Computed values

HSE06 predicts that the C interstitial near the SiO2/4H-SiC(1-100) interface (6.2 Å into 4H-SiC from interface 2, bonded to 1 C + 2 Si at charge +2 and to 4 Si at charge -2) (remark: one site in one model; shallow levels aren't counted; the defect moves or rebonds away from this site; its depth differs with its charge) has a most stable defect charge state at the valence-band edge of 4H-SiC of 2 e and a stable charge state for EF at the 4H-SiC conduction band minimum of -2 e.